Calculated properties

r2SCAN predicts that the N_O defect in amorphous InGaZnO4 (O site, original bond lengths Zn–O 1.97 Å, Ga–O 2.01 Å, In–O 2.11 and 2.54 Å) (remark: a learned potential made the glass; not checked against measurements, and a related check on crystals missed; one site in one model) has an incorporation energy of ½N2 into the O vacancy (initial charge 0, final charge -1, Fermi energy at the CBM, negative if exothermic) of 0.70 eV and an incorporation energy of ½N2 into the O vacancy (initial charge +2, final charge -1, Fermi energy at the CBM, negative if exothermic) of 0.72 eV.